DFT results

Ca₃ZnN [Pm-3m, #221] was studied in HSE12s, where its bulk modulus K equals 50 GPa.

CrB [Cmcm, #63] was studied in DFT-r2SCAN, where its N(E) within ~0.4 eV of EF equals 0.632 states/eV per atom.

The (10-10) surface of Nb2V3Al [P63/mmc] (4.2 Å film) was studied in SG4, where its work function equals 3.5 eV.

The Nᵢ⁰ defect in PdNiGe [P4/nmm, #129] (24-atom host supercell, chemical potentials taken from the elemental phases) was studied in OFR2 (remark: doubtful: it includes the strain energy of another functional's geometry), where its defect formation enthalpy ΔHf equals 3.5 eV.

Within DFT-PBEsol, LaCo₄B₄ (001) [P4₂/n, #86] (7.5 Å thick layer) is found to have a work function of 3.9 eV.

RbKSc₂S₄ [P-6m2, #187] was studied in DFT-HSE06, where its calculated largest energy gap near the Fermi level equals 2.816 eV and its calculated HOMO-LUMO gap equals 2.816 eV.

SrSnS2F [P4/nmm] was studied in PET-MAD-S 1.6 (machine-learned potential), where its Hill-averaged shear modulus GH equals 25.43 GPa, its isotropic Young's modulus in the Voigt–Reuss–Hill (VRH) scheme equals 66.55 GPa, its elastic stiffness c11 equals 111.8 GPa, its elastic stiffness c12 equals 38.73 GPa, its elastic stiffness c13 equals 45.05 GPa and its elastic stiffness c33 equals 60.97 GPa.

The Hᵢ⁰ defect in RbCoO₆I [P312, #149] (simulation box of 27 atoms) was studied in DFT-r2SCAN, where its N(E) within ~0.4 eV of EF equals 0.216 states/eV per atom, its spin polarization near the Fermi level equals -36.64 %, its total magnetic moment per cell equals 2 μB and its largest local spin magnetic moment μ_spin equals 0.776 μB.

Within DFT-HSE06, the In_Zn defect (next to 2 Cu and 10 Zn) in CuZn₈ [I4/mmm, #139] (1 in every 24 substituted) is found to have a ΔE_sub of 0.5 eV.

The Li_Sn⁰ defect (site 1 of 2) in NaLiSn₂Br₆ [R3, #146] (simulation box of 30 atoms) was studied in DFT-r2SCAN (remark: doubtful: the moment doesn't fit the electron count, so bands are partly filled on this k-mesh), where its calculated largest energy gap near the Fermi level equals 2.205 eV and its calculated HOMO-LUMO gap equals 0.000 eV.

Cu₂HgGeTe₂S₂ [Pmn2₁, #31] was studied in DFT-PBEsol, where its mixing enthalpy with respect to Pmn21 Cu₂HgGeS₄ and Pmn21 Cu₂HgGeTe₄ equals 33.38 meV/atom.

Within HISS, the (100) surface of MgSnN2 [Pna21] (11.8 Å film) (remark: doubtful: it includes the strain energy of another functional's geometry) is found to have a γ_surf of 1.9 J m-2.